Q: What does r²SCAN give for a V_Ge center in the near-interface region of SiO2-on-Si0.75Ge0.25(001) with Si0.75Ge0.25 strained in plane to Si (in the Si0.75Ge0.25, 7.7 Å away from interface 1, site bonded to 1 germanium and 3 silicon atoms) (remark: one site in one model; not converged with the cell's size; the same calculation in HSE06 missed its lab check)?
A: The 0/-1 CTL relative to the Si0.75Ge0.25 VBM is 0.19 eV and the -1/-2 CTL relative to the Si0.75Ge0.25 VBM is 0.45 eV.

Q: What does r²SCAN give for interstitial hydrogen close to the interface of a HfO2/SiO2 bilayer on (001)-oriented Si0.75Ge0.25 biaxially strained to the Si lattice constant (bottom (001) Si0.75Ge0.25/SiO2 interface #4, site 6.6 Å into Si0.75Ge0.25, 2-fold coordinated to Si at q = +1, 1-fold to Si at q = -1) (remark: one site in one model; the same calculation in HSE06 missed its lab check)?
A: The +1/-1 CTL relative to the Si0.75Ge0.25 VBM is 0.30 eV.